Calculated properties

| crystal | space group | functional | misfit strain for the best symmetry-preserving match to MgO(001) [%] | smallest commensurate supercell area on MgO(001) with strain ≤ 2% [Å²] | epitaxial strain on MgO(001) (best simple symmetry-preserving lattice match) [%] | ε_misfit on MgO(001) (best simple lattice match) [%] |
|---|---|---|---|---|---|---|
| TiCo4Ga3 | I4/mmm | DFT (r2SCAN) | 2.1 | 150 | 2.1 | 2.1 |